{"compound": "α-cristobalite SiO2(101) with 4.9 single silanols per nm²", "system": "etch step (*O)3Zr(OH) + HF(g) → (*O)3ZrF + H2O(g) (HF replacing OH; Zr in place of the reacting Si atom), 1.63 nm² cell", "method": "HSE06-D3(BJ)//r²SCAN+rVV10", "remark": "not checked against measurements; a lower adsorbed state, with the proton already passed, may exist", "ΔE_ads prior to reaction (< 0 when bound) [eV]": -0.69}
{"compound": "monoclinic O₂Zr", "system": "hydrogen interstitial (Hᵢ), charge +1, C1 symmetry, local vibrational mode: the highest of 2, mainly a stretch of O-H", "method": "r2SCAN meta-GGA", "Δω_harm (H→D at the defect) [cm-1]": -958.6, "H/D wavenumber ratio in the harmonic approximation on deuteration of the defect": 1.375, "¹⁶O → ¹⁸O isotope shift of the harmonic frequency for an O atom 0.98 Å from the defect H atom [cm-1]": -10.9}